Calculated properties

DFT (PBEsol) run on Mo2WS6 (Cm), nanosheet, 2 layers finished: calculated energy band gap = 1.14 eV
DFT (LDA) run on ReVSeS3, nanosheet finished: heat of formation = -0.90 eV/atom
DFT (PBE) run on AlBAsSb (R3m), neutral boron antisite on the aluminum site (B_Al), 28-atom cell finished: average nearest-neighbor outward relaxation at the defect site = -0.253 Å, maximum host-atom displacement Δr_max = 0.255 Å
DFT (PBEsol) run on TiWO4 (Cmmm), (010) surface plane, 13.7 Å film finished: work function Φ = 4.83 eV
DFT (LDA) run on Cd2SSe (Pmn21), (100) surface, 6.3 Å film finished: IP = 6.11 eV
DFT (PBEsol) run on TiZrHfSiO8 (P2) finished: Debye temperature from elastic wave velocities = 495.4 K
DFT (PBEsol) run on AuLa (Pm-3m), (110) surface plane, 5.3 Å film finished: density of states N(E) averaged over approximately EF ± 0.2 eV = 1.161 states/eV per atom
RPBE run on AgCuBr2 (R3m), (11-20) surface plane, 8.1 Å film finished: electron affinity = 4.04 eV